DD-RSH-CAM predicts that K_{i} in rhombohedral BaTiO3 (R3m, rhombohedral) (remark: this charge state isn't settled) has a distance from the K atom to its nearest neighbour, O (charge +1) of 2.21 Å and a distance from the K atom to its nearest neighbour, O (charge 0) of 2.23 Å. DD-RSH-CAM predicts that K on In's site in bixbyite In2O3 (Ia-3) (on the 8a site with 6 O neighbours at a mean 2.18 Å) (remark: this charge state isn't settled) has a distance from the K atom to its nearest neighbour, O (charge +4) of 2.41 Å, a displacement of the K atom from the lattice site (charge +4) of 0.92 Å, a distance from the K atom to its nearest neighbour, O (charge +1) of 2.38 Å, a displacement of the K atom from the lattice site (charge +1) of 0.85 Å, a distance from the K atom to its nearest neighbour, O (charge -1) of 2.50 Å and a displacement of the K atom from the lattice site (charge -1) of 0.02 Å.